DFT results

tetragonal lead tin tetrafluoride, Sn-119 Mossbauer data by r2SCAN+rVV10 → Sn IS vs. CaSnO3 or SnO2 3.19 mm/s, electric quadrupole splitting at the tin nucleus 2.05 mm/s, electric field gradient (EFG) Vzz at tin nuclei -24.8 ×10²¹ V/m², tin electric field gradient (EFG) asymmetry parameter 0.00
Sm2CN3Cl (Cmmm, #65) by DFT-r2SCAN → electric field gradient (EFG) Vzz at carbon nuclei -4.08 ×10²¹ V/m², carbon electric field gradient (EFG) asymmetry parameter 0.05, electric field gradient (EFG) Vzz at chlorine nuclei 1.85 ×10²¹ V/m², chlorine electric field gradient (EFG) asymmetry parameter 0.32, unsigned quadrupole coupling constant (QCC) of Cl 3.65 MHz, highest ν_NQR(Cl) 1.85 MHz
Al9Si2O16(BO3) (Cm) by DFT-r2SCAN → energy above the hull (EAH) 12 meV/atom, atomization energy per atom 6.48 eV atom⁻¹, calculated density 3.12 g/cm^3
Co2AsTe2 (P6_3/mmc, #194) by r2SCAN+rVV10 → lightness in the CIE L*a*b* color space 73, a* (CIELAB colour) 7, yellowness (b*) -1, chroma (C*ab) 7